Q: What does HSE12s give for MgPd<sub>2</sub>In (P4/mmm) (remark: doubtful: it includes the strain energy of another functional's geometry)?
A: The energy of mixing ΔE<sub>mix</sub> (reference states: Pd<sub>3</sub>In and Mg<sub>3</sub>In, both in space group Pm-3m) is -416.2 meV per atom.